Computed values

Q: What does r²SCAN give for Ir2Zn6Ga (C2/m)?
A: The electron occupation of the 4p subshell per gallium atom is 2.8 and the mean energy of the filled gallium 4p states measured from the Fermi level is -4.95 eV.

Task: estimate the HSE06 result for Cs2TlScBr6 (R-3).
Answer: calculated Eg 4.00 eV

Q: What does r²SCAN+rVV10 give for C22H16AgN2O8S8 (P-1)?
A: The CIE L* is 41, the a* is -8, the b* coordinate in CIELAB colour space is -6 and the chroma (C*ab) is 10.

Task: estimate the r²SCAN shifted to the HSE06 gap result for Y3NCl6 (P-1).
Answer: E_onset (direct absorption, α = 1/μm) 5.05 eV, calculated absorption onset energy minus bandgap 0.09 eV, E_onset (direct absorption, α = 10/μm) 5.32 eV, direct absorption coefficient at 589 nm 0.00 per μm and theoretical maximum power conversion efficiency of a 0.5 μm thick solar cell from direct absorption 0.0 %

Task: estimate the r²SCAN result for CuAl3Se5 (P1).
Answer: effective mass of holes at 16° to the ac-plane normal 0.97 m_0, valence-band hole effective mass at an angle of 7° to a 2.7 m_0 and effective mass of holes at 16° to the ab-plane normal 9.7 m_0

Q: What does HSE06 give for KPdPS4 (P42/mnm)?
A: The calculated Eg is 2.64 eV.

Task: estimate the r²SCAN + SOC result for ZrNbMn (I4mm).
Answer: MAE density 0.74 MJ/m³, MCA energy 0.26 meV per magnetic atom, anisotropy field 3.7 T, hardness parameter κ 1.90, BH_max limit 52 kJ/m³ and spin magnetisation 0.51 T

Q: What does r²SCAN+rVV10 give for Ca3SbP (Pnma)?
A: The dE_g/dP is -8.4 meV/GPa, the calculated hydrostatic deformation potential of the gap (dE_g/dlnV) is 0.36 eV, the calculated slope of the minimum direct gap vs. ln(V/V0) is 0.36 eV and the modulus of hydrostatic compression is 42.7 GPa.

Task: estimate the r²SCAN result for LiCdGaF6 (P-31c).
Answer: elastic tensor component C11 124 GPa, elastic tensor component C12 56.1 GPa, elastic tensor component C13 62.9 GPa, elastic tensor component C33 109 GPa, elastic tensor component C44 45.3 GPa and elastic tensor component C15 14.4 GPa

Q: What does r²SCAN give for Na3TiIr3S8 (R-3m)?
A: The electron occupation of the 3d subshell per titanium atom is 2.5, the mean energy of the filled titanium 3d states measured from the valence band edge is -3.51 eV, the electron occupation of the 5d subshell per iridium atom is 7.6, the mean energy of the filled iridium 5d states measured from the valence band edge is -2.87 eV, the electron occupation of the 3p subshell per sulfur atom is 4.7 and the mean energy of the filled sulfur 3p states measured from the valence band edge is -3.83 eV.

Task: estimate the r²SCAN result for Sb2O(SO4)(TeO3) (P-1).
Answer: elastic tensor component C24 3.8 GPa, elastic tensor component C25 1.2 GPa, elastic tensor component C26 -4.1 GPa, elastic tensor component C34 8.2 GPa, elastic tensor component C35 -4.4 GPa and elastic tensor component C36 1.4 GPa

Q: What does HSE06 give for NaAsSe3 (P21)?
A: The calculated min. direct gap is 1.48 eV and the calculated SOC-corrected band gap is 1.36 eV.

Q: What does r²SCAN+rVV10 give for Y8Pt3Te4Se (R-3m)?
A: The nearest-neighbour Y–Pt distance is 2.83 Å, the nearest-neighbour Y–Se distance is 2.93 Å and the nearest-neighbour Y–Te distance is 3.08 Å.

Task: estimate the r²SCAN result for Ca2RhIn3 (P63/mmc).
Answer: density of electronic states at εF 0.48 per eV per atom

Q: What does r²SCAN+rVV10 shifted to the HSE06 gap give for ZnInAlSe4 (I-4)?
A: The ordinary refractive index at 589 nm is 2.70 and the refractive index n in the crystallographic c direction at λ = 589 nm is 2.68.

Task: estimate the r²SCAN+rVV10 result for Ba2CoIr (R3m).
Answer: CIE L* 70, a* 4, b* coordinate in CIELAB colour space 2 and chroma (C*ab) 4

Q: What does r²SCAN give for Ag2Au9Sb (P4/mmm)?
A: The DOS at EF with SOC is 0.29 per eV per atom.

Task: estimate the r²SCAN shifted to the HSE06 gap result for CsLi2(SH)3 (P21/m).
Answer: nb(589 nm) 1.79, principal index of refraction at λ = 589 nm with vibration direction 8° from c 1.81 and n(589 nm) nearly ⊥ bc 1.85

Q: What does r²SCAN+U+rVV10 give for CdCl2-type CoCl2?
A: The density-of-states mass of conduction electrons is 18 m_0, the Nc at room temperature is 2e+21 cm^-3, the ΔE to next CB (same spin) is 0.56 eV, the mh* is 2.6 m_0, the valence-band density-of-states effective mass is 6.9 m_0 and the VB effective density of states at room temperature is 4.5e+20 cm^-3.

Task: estimate the r²SCAN result for MnScSe3 (R-3).
Answer: calculated Eg 0.00 eV

Q: What does r²SCAN give for Fe2PtGa (F-43m)?
A: The bulk modulus B is 184 GPa.

Q: What does r²SCAN shifted to the HSE06 gap give for TlBi2PuO8 (C2/m)?
A: The calculated absorption onset energy minus bandgap is 0.08 eV, the E_onset (direct absorption, α = 10/μm) is 1.52 eV, the direct absorption coefficient at 589 nm is 12 per μm and the theoretical maximum power conversion efficiency of a 0.5 μm thick solar cell from direct absorption is 31.1 %.

Task: estimate the r²SCAN+rVV10 result for La4GdSe5 (R-3m).
Answer: heat of formation -2.23 eV/atom

Task: estimate the r²SCAN+rVV10 result for AuSn2Se4 (Cc).
Answer: bulk modulus B 49 GPa